Simulation summary

CN₃Zr₄ (C2/m, No. 12)
functional: SevenNet-0 (machine-learned potential)
formation energy: -1.54 eV atom⁻¹

4H-CSi (P6₃mc, No. 186), N_C (site 2 of 2), 1 out of 16
functional: MACE-MPA-0 (machine-learned potential)
energy of substitution: -0.93 eV